DFT results

Task: estimate the hybrid DFT (HSE06) result for the cristobalite-like GeSe$_{2}$ (112) surface in I-42d (terminated by 0.5 Se (out of 2 Se) over Ge, from the bulk band edges).
Answer: electron affinity 3.64 eV

Q: What does hybrid DFT (HSE06) give for the (010) surface of Sr2ScGaTe5 in Cmc21 (ending in ScTe over Te, from the bulk band edges)?
A: The electron affinity is 4.10 eV.

Task: estimate the DFT (r2SCAN) result for the (01-11) surface of La6Ti3S14 in P3 (ending in La over 2 S, from the bulk band edges).
Answer: electron affinity 3.71 eV

Q: What does hybrid DFT (HSE06) give for the monoclinic Ba$_{6}$S$_{3}$Se$_{2}$Te (71-2) surface in C2/m (terminated by Ba2SeS (out of Ba6S3Se2Te) over Ba6S3Se2Te, from the bulk band edges)?
A: The electron affinity is 2.09 eV.

Q: What does hybrid DFT (HSE06) give for the (001) surface of RbGd2CuS4 in Cmcm (ending in half a plane of RbCuS over S, from the bulk band edges)?
A: The electron affinity is 3.10 eV.

Task: estimate the hybrid DFT (HSE06) result for the (010) surface of Rb2LiLa(BO3)2 in P21/c (ending in 2 O over B, from the bulk band edges).
Answer: electron affinity 0.58 eV

Q: What does hybrid DFT (HSE06) give for the (100) facet of orthorhombic barium tantalum oxide (BaTa$_{2}$O$_{6}$) in Pmma (terminated by a half layer of BaO over O, from the bulk band edges)?
A: The electron affinity is 2.38 eV.

Q: What does hybrid DFT (HSE06) give for the cubic ordered Ga$_{0.875}$Al$_{0.125}$Sb (100) surface in F-43m (terminated by a half layer of Ga over 4 Sb, from the bulk band edges)?
A: The electron affinity is 3.68 eV.

Q: What does r²SCAN+U give for the (010) facet of monoclinic calcium chromium vanadium oxide (Ca$_{2}$CrVO$_{7}$) in Cm (terminated by Ca over 2 O, from the bulk band edges)?
A: The electron affinity is 3.51 eV.

Task: estimate the DFT (r2SCAN) result for the trigonal CCaO$_{3}$ (10-12) surface in P321 (terminated by O over CaCO, from the bulk band edges).
Answer: electron affinity 0.84 eV

Q: What does hybrid DFT (HSE06) give for the tetragonal GeS$_{2}$ (001) surface in P4$_{2}$/nmc (terminated by S over Ge, from the bulk band edges)?
A: The electron affinity is 4.15 eV.

Task: estimate the hybrid DFT (HSE06) result for the (0001) surface of Sr6GaN5 in P63/mcm (ending in half a plane of Sr over 2 N, from the bulk band edges) (remark: The ionisation energy lies outside the usual range, so it may be wrong).
Answer: electron affinity 1.17 eV

Q: What does hybrid DFT (HSE06) give for the (010) surface of ZnC2O4 in P21/c (ending in 2 O over C, from the bulk band edges)?
A: The electron affinity is 3.88 eV.

Q: What does hybrid DFT (HSE06) give for the (010) surface of In2Ti2O7 in C2/m (ending in In over 2 O, from the bulk band edges)?
A: The electron affinity is 3.16 eV.

Q: What does hybrid DFT (HSE06) give for the (001) facet of monoclinic barium bismuth oxide (Ba$_{5}$Bi$_{2}$O$_{10}$) in Cc (terminated by a half layer of O over Ba and O, from the bulk band edges)?
A: The electron affinity is 1.02 eV.

Q: What does hybrid DFT (HSE06) give for the tetragonal ordered MgTe$_{0.5}$S$_{0.5}$ (101) surface in I-42d (terminated by a half layer of Mg over Te, from the bulk band edges)?
A: The electron affinity is 3.00 eV.